First-principles data

At the DFT-HSE06 level, O_i near the a-Al2O3/a-InGaZnO4 interface (0.5 Å into the amorphous InGaZnO4 from interface 2, bonded to 1 O + 1 Zn at charge +2, bonded to 1 Al + 2 In + 1 Zn at charge -2, Fermi level at the VBM of amorphous InGaZnO4, against O2 molecules) (remark: one site in one model; not converged with the cell's size; not checked against measurements) shows a formation energy (q = +2) of -1.26 eV.

At the r2SCAN+rVV10 level, (benzene)(1,3-cyclohexadiene)ruthenium adsorbed on bare Ru(0001) (molecular adsorption, coverage 0.99 nm⁻²) (remark: partly dissociated, with a bond stretched by over 18%) shows a largest Δd(Ru-C) on adsorption of 2.596 Å, a largest adsorption-induced change in C-C bond length of 0.068 Å and a largest Δd(C-H) on adsorption of 0.017 Å.

According to r2SCAN on r2SCAN+rVV10 geometries, the reaction Sn-O + H2 → Sn-H + H-O of one molecule with one Sn-O bond in amorphous phase of SnO2 (one site selected for a low-lying transition state and product, d(Sn–O) = 1.93 Å, ∠Sn–O–Sn = 128°, attacked Sn with 5 O neighbors, leaving O with 2 Sn) (remark: not checked against measurements; a learned potential made the glass; the search is unsure in glasses with a metal) has a pre-reactive complex energy relative to the separated reactants (free molecule and empty glass) of 0.48 eV.

At the transition-state theory on HSE06-D3(BJ)//r2SCAN+rVV10 with a ωB97M-V cluster correction level, the reaction Si-H* + BCl3 → Si-Cl* + BHCl2 (ligand's swap with surface hydrogen) on Si(100)-2×1 fully terminated by H–Si–Si–H dimers (simulation box cross-sectional area: 1.18 nm2) (remark: not checked against measurements) shows a lg(r/s⁻¹) per vacant site for reaction from the gas phase at 100 °C and 1 Torr of -4.4, a lg(r/s⁻¹) per vacant site for reaction from the gas phase at 200 °C and 1 Torr of -3.2, a lg(r/s⁻¹) per vacant site for reaction from the gas phase at 300 °C and 1 Torr of -2.4, a lg(r/s⁻¹) per vacant site for reaction from the gas phase at 400 °C and 1 Torr of -1.8, a log10 of the rate constant (s⁻¹) for reaction from the adsorbed state at 100 °C of 2.2 and a log10 of the rate constant (s⁻¹) for reaction from the adsorbed state at 200 °C of 4.2.

At the DFT-r2SCAN level, the recoil ejection of GaF from the surface of initially bare amorphous InGaZnO4, with O replaced by 2 F at 0.9 per nm² (kick along the outward normal to the group GaF as a whole with ligands that it shared with its neighbours, which has 3 Ga-O, 1 Ga-F and 1 F-In bonds to the surface and whose Ga lies 1.48 Å below the highest atom, 1.16 nm² cell at 0 K) (remark: a learned potential made the glass) shows an average QTAIM charge of the F atoms directly bonded to it before the impulse of -0.79 e, an average QTAIM charge of the In atoms directly bonded to it before the impulse of 1.85 e and an average QTAIM charge of the O atoms directly bonded to it before the impulse of -1.25 e.

According to r2SCAN molecular dynamics, a PKA on the N sublattice of Si2N2O (disilicon dinitride oxide) (sinoite structure, axes c < b < a, PKA bonded to 3 Si, 200-atom supercell, 0 K, recoil about 3° off [-100] and 76° from the nearest bond direction, impact parameter 0.2 Å to the N atom 3.9 Å ahead, single trajectory at 18.8 eV PKA energy) has a displacement of the primary knock-on atom from its lattice site at 27.24 fs of 2.64 Å, a displacement of the primary knock-on atom from its lattice site at 39.48 fs of 2.95 Å, a displacement of the primary knock-on atom from its lattice site at 59.79 fs of 2.83 Å, a displacement of the primary knock-on atom from its lattice site at 86.94 fs of 2.36 Å, a displacement of the primary knock-on atom from its lattice site at 131.38 fs of 2.75 Å and a displacement of the primary knock-on atom from its lattice site at 194.34 fs of 2.62 Å.

At the rev-vdW-DF2//r2SCAN+rVV10 level, the etch step (*Cl)3(*O)(*OH)ZrCl → the surface without it + ZrCl4(g) (ZrCl4 leaving; once the site has reacted with 4 HCl) on bare (001)-oriented monoclinic ZrO2 surface (simulation box with 1.07 nm² in-plane area) (remark: not checked against measurements; the products lie above the transition state; the saddle covers only part of the step; the surface is metastable, as it has a lower form) shows a forward barrier height ΔE‡ of 1.76 eV and an overall activation energy (maximum energy rise from any state to any later state, desorption included) of 2.24 eV.

According to transition-state theory on rev-vdW-DF2//r2SCAN+rVV10, the reaction CH3* + H* → CH4(g) (recombinative desorption) at two top atoms that face each other across a trough (Ge-CH3 and Ge-H) on otherwise H-covered Ge(110) (1.36 nm² cell) (remark: r2SCAN+rVV10 missed its lab check on barriers; a state with two lone dangling bonds may have a lower, spin-polarized form) has a log10(k/s⁻¹) from the start of the reaction path at 300 °C of -3.0, a log10(k/s⁻¹) from the start of the reaction path at 400 °C of -0.6 and a log10(k/s⁻¹) from the start of the reaction path at 500 °C of 1.2.

According to r2SCAN+rVV10//rev-vdW-DF2, the reaction Ir(Me-amd)(CO)2* → Ir(CH3NC(CH3)NCH2)(CO)2* + H* on Ir(111) precovered with 23.0 B per nm² (1.61 nm² cell, Me-amd: N,N'-dimethylacetamidinate) (remark: the same calculation in rev-vdW-DF2 missed its lab check on clean surfaces' barriers; the surface itself rearranges; the layer rearranges into a lower form than its reference; the search may have missed a lower arrangement of the layer) has a transition-state energy referenced to the vapor-phase reactant of -1.99 eV.

According to optB88-vdW on rev-vdW-DF2 geometries, an ordered monolayer of the alcohol C12H26O (R-OH → RO* + H*, R = dodecyl, H* on a surface anion) on Al2O3(1-102) (α phase, clean surface) (surface density 2.74 molecules per nm², 2 in each cell) (remark: not checked against measurements) has a reaction energy per molecule relative to the uncoated surface and gas-phase molecules (negative = favorable) of -3.07 eV.

According to ωB97M-V/SMD//B3LYP-D4, the reaction of F⁻ with Si(NH2)2-NH in ring Si(NH2)2NH(SiH2NH)3 in water, cleaving the Si-N bond (cluster model of silicon nitride) (plus 3 explicit H2O, etchant conc. 1 M, proceeding associatively) (remark: this method missed its lab check; the change with temperature is unreliable; ωB97M-V's Si-N barriers are far below those from measured etch rates) has a Gibbs free energy of activation ΔG‡ at 80 °C for the greatest climb from the reactants or any previously reached minimum of 101.8 kJ mol⁻¹ and a common logarithm of the transition-state theory (TST) rate per bond per second in 1 molar etchant at 80 °C of -2.2.

According to HSE06 ΔSCF on r2SCAN+rVV10 geometries, a C atom (in C4H10N; bonded to 2 H, N and C; one of 2 alike) of the adsorbed product of the step SiH2(NEt2)2 → SiH2(NEt2)* + NEt2* on HfO2(-111) (monoclinic, clean surface) (surface coverage 0.76 nm⁻²) (remark: not checked against measurements; the product may have lower forms) has a C 1s core-level shift (CLS) vs. gas-phase BDEAS C bonded to 2 H, N and C of -1.35 eV.

At the PBEsol on r2SCAN geometries level, Zn substituting for Ti in tetragonal TaTiN2 (I4_1/amd) (ordered phase of the alloy) (remark: not checked against measurements) shows a heat of solution of zinc (references: bulk Zn and bulk Ti) of 3.78 eV.

At the optB88-vdW//rev-vdW-DF2 level, the bond-breaking step that turns adsorbed CHC into adsorbed C2 plus hydrogen adatom on Si/Ti-terminated Ti5Si3(0001) (remark: the same calculation in rev-vdW-DF2 missed its lab check; the program warned about an electronic state) shows a reaction barrier measured from the adsorbed reactant of 1.35 eV.

At the RPBE//rev-vdW-DF2 level, the reaction MoO2(acac)2* + O* → MoO2(acac)* + CH3C(O)2CHC(CH3)O* on Mo(111) (acac: acetylacetonate) (remark: this method puts whole depositions too far uphill) shows a ΔE of reaction with adsorbates at infinite separation of -0.37 eV.

At the DFT-HSE06 level, an As vacancy near the interface of In0.5Ga0.5P strained in-plane to the GaAs(001) lattice (interface 1, 2.1 Å into GaAs, 4×Ga coordination) (remark: one site in one model; a metastable level; this method missed its lab check) shows a thermodynamic charge transition level ε(+3/+2) referenced to the GaAs valence band maximum of 0.07 eV, a distance below the GaAs CBM of the Fermi level at which charge states +3 and +2 have equal formation energy of 1.18 eV, a thermodynamic charge transition level ε(+3/+2) referenced to the In0.5Ga0.5P valence band maximum of 0.42 eV, a distance below the In0.5Ga0.5P CBM of the Fermi level at which charge states +3 and +2 have equal formation energy of 1.33 eV, a thermodynamic charge transition level ε(+1/0) referenced to the GaAs valence band maximum of 0.76 eV and a distance below the GaAs CBM of the Fermi level at which charge states +1 and 0 have equal formation energy of 0.48 eV.